{"compound": "a-Se0.92P0.08", "method": "r2SCAN with HSE06's shift", "remark": "a learned potential made the glass", "refractive index at 1550 nm": 2.651}
{"compound": "a-S0.63Ge0.22Te0.15", "method": "r2SCAN with HSE06's shift", "remark": "a learned potential made the glass", "refractive index at 1550 nm": 2.315}
{"compound": "a-Ge0.38Te0.29Se0.27Sb0.06", "method": "r2SCAN with HSE06's shift", "remark": "a learned potential made the glass", "refractive index at 1550 nm": 4.012}
{"compound": "a-Si0.48Se0.32Te0.2", "method": "r2SCAN with HSE06's shift", "remark": "a learned potential made the glass", "refractive index at 1550 nm": 2.676}
{"compound": "a-Sb0.4Se0.34Te0.26", "method": "r2SCAN with HSE06's shift", "remark": "a learned potential made the glass", "refractive index at 1550 nm": 3.990}
{"compound": "amorphous Ge32Te50S18", "method": "r2SCAN with HSE06's shift", "remark": "a learned potential made the glass", "refractive index at 1550 nm": 3.770}
{"compound": "amorphous Ge34Te66", "method": "r2SCAN with HSE06's shift", "remark": "a learned potential made the glass", "refractive index at 1550 nm": 4.679}
{"compound": "a-S0.68Ge0.16Sb0.1As0.06", "method": "r2SCAN with HSE06's shift", "remark": "a learned potential made the glass", "refractive index at 1550 nm": 2.227}
{"compound": "a-Te0.52As0.28Se0.14Sb0.06", "method": "r2SCAN with HSE06's shift", "remark": "a learned potential made the glass", "refractive index at 1550 nm": 3.881}
{"compound": "a-Sb0.5S0.31As0.19", "method": "r2SCAN with HSE06's shift", "remark": "a learned potential made the glass", "refractive index at 1550 nm": 4.368}
{"compound": "a-Ge0.41Se0.27Te0.19Sn0.13", "method": "r2SCAN with HSE06's shift", "remark": "a learned potential made the glass", "refractive index at 1550 nm": 4.450}
{"compound": "a-Te0.78Si0.22", "method": "r2SCAN with HSE06's shift", "remark": "a learned potential made the glass", "refractive index at 1550 nm": 3.463}
{"compound": "a-Se0.88P0.12", "method": "r2SCAN with HSE06's shift", "remark": "a learned potential made the glass", "refractive index at 1550 nm": 2.663}
{"compound": "a-Te0.51Ge0.19Sb0.18Se0.12", "method": "r2SCAN with HSE06's shift", "remark": "a learned potential made the glass", "refractive index at 1550 nm": 4.409}
{"compound": "a-Ge0.36Te0.36Sb0.28", "method": "r2SCAN with HSE06's shift", "remark": "a learned potential made the glass", "refractive index at 1550 nm": 5.261}
{"compound": "a-Se0.38Te0.37Ge0.25", "method": "r2SCAN with HSE06's shift", "remark": "a learned potential made the glass", "refractive index at 1550 nm": 3.153}
{"compound": "a-Te0.58Ge0.31Sb0.11", "method": "r2SCAN with HSE06's shift", "remark": "a learned potential made the glass", "refractive index at 1550 nm": 4.810}
{"compound": "amorphous Ge15P6Te79", "method": "r2SCAN with HSE06's shift", "remark": "a learned potential made the glass", "refractive index at 1550 nm": 4.388}
{"compound": "a-Se0.8S0.12In0.08", "method": "r2SCAN with HSE06's shift", "remark": "a learned potential made the glass", "refractive index at 1550 nm": 2.724}
{"compound": "a-Te0.39Ge0.36Se0.25", "method": "r2SCAN with HSE06's shift", "remark": "a learned potential made the glass", "refractive index at 1550 nm": 3.868}
{"compound": "a-Se0.95Sb0.05", "method": "r2SCAN with HSE06's shift", "remark": "a learned potential made the glass", "refractive index at 1550 nm": 2.723}
{"compound": "a-Te0.78P0.13Se0.09", "method": "r2SCAN with HSE06's shift", "remark": "a learned potential made the glass", "refractive index at 1550 nm": 4.761}
{"compound": "a-Te0.47S0.21Sb0.17Ge0.15", "method": "r2SCAN with HSE06's shift", "remark": "a learned potential made the glass", "refractive index at 1550 nm": 3.613}
{"compound": "a-Se0.55Ge0.26In0.19", "method": "r2SCAN with HSE06's shift", "remark": "a learned potential made the glass", "refractive index at 1550 nm": 3.252}